DFT results

trigonal TaRu2Co3 (P3m1) by MACE-MPA-0 (machine-learned potential) → bulk modulus 214 GPa
rhombohedral Ag5As (R32) by SevenNet-l3i5 (machine-learned potential) → bulk modulus 90 GPa
MgHgSeTe (R3m) by MACE-MPA-0 (machine-learned potential) → bulk modulus 37 GPa
tetragonal ordered Na0.25Cs0.75Br0.25I0.25Cl0.5 (P4/mmm) by PET-OMat-S (machine-learned potential) → bulk modulus 11 GPa
orthorhombic W2SO9 (Cmmm) by PET-OMat-S (machine-learned potential) → bulk modulus 160 GPa
rhombohedral ordered Cd0.5Zn0.5S (R3m) by DFT (PBE) → bulk modulus 59 GPa
hexagonal ordered In0.5Ga0.5Te (P-6m2) by PBE+D3(BJ) → bulk modulus 25 GPa
rhombohedral ordered Si0.5Ge0.5 (R-3m) by DFT (PBEsol) → bulk modulus 81 GPa
trigonal Pb2CdSeTe2 (P-3m1) by PET-OMat-S (machine-learned potential) → bulk modulus 43 GPa
cubic Sr2PbZrO6 (Fm-3m) by MACE-MPA-0 (machine-learned potential) → bulk modulus 138 GPa
cubic CdS (F-43m) by LAK → bulk modulus 58 GPa; vs expt.: CdS (P63mc): bulk modulus = 64.3 GPa
orthorhombic ordered WSn0.2Si1.8 (Fmm2) by PET-OMat-S (machine-learned potential) → bulk modulus 203 GPa